Formula, Symmetry, System, Method, Remark, Result
GaAlAs2, P21/m, -, r2SCAN, -, volume 23.4 Å³/atom
GaAl2PBi2, P3m1, on the lattice of GaAl2PSb2, HSE06, -, computed band gap 0.00 eV
tetragonal Rh5Ru, P4/mmm, -, HSE12s+SOC, -, computed band gap 0.00 eV
tetragonal MnMoAl, P4/nmm, -, HSE12, -, computed band gap 0.00 eV
Hf3SnO8, P2, -, r2SCAN, -, mean electronic relative permittivity 4.316; long-wavelength refractive index (mean over directions) 2.078
cubic ordered Hf0.25Zr0.75Zn, Im-3m, -, MACE-MPA-0 (machine-learned potential), -, bulk modulus 106 GPa
CsGeSbCl6, P312, -, PBEsol, without LO-TO splitting, highest zone-center phonon 243 cm-1
Ge2As2Te5, P-3m1, -0.8% biaxial strain in the (10-10) plane, HSE06, -, computed smallest direct gap 0.551 eV
hexagonal HfZrCS, P-6m2, -, vdW-DF-C09, -, density of states within about 0.2 eV of the Fermi level 0.194 states/eV per atom
K5NaO2S, Cm, -, PBEsol, doubtful, hole mass (harmonic mean over directions) 5.805 m_e
hexagonal Ti2Ge, P-62m, -, LAK, -, density of states within about 0.2 eV of the Fermi level 0.534 states/eV per atom
MgCN2, R-3m, -, N12, -, volume 10.6 Å³/atom
cubic Ca6InGaO2, Fm-3m, at 4 GPa, PBEsol, -, density of states within about 0.2 eV of the Fermi level 0.750 states/eV per atom
Pt8AgAu, P2/m, -, r2SCAN, -, density of states within about 0.4 eV of the Fermi level 1.170 states/eV per atom; shear modulus (Hill average) 53.25 GPa; Young's modulus (Hill average) 148.6 GPa; highest zone-centre vibration of the computed cell 205.0 cm⁻¹; energy of mixing from Pt4Ag and Pt4Au in the R-3m structure -7.058 meV/atom; Poisson's ratio (Hill average) 0.395
tetragonal Ti2GeAsTe2, P-4m2, -, HSE06+D3(BJ), without LO-TO splitting, highest zone-center phonon 318 cm-1
tetragonal BaNiPF, P4/nmm, +0.8% biaxial strain in the (001) plane, r2SCAN, -, "density of states within about 0.2 eV of the Fermi level 0.372 states/eV per atom; energy relative to the unstrained cell 0.565 meV/atom; mean in-plane stress, positive in tension 0.695 GPa"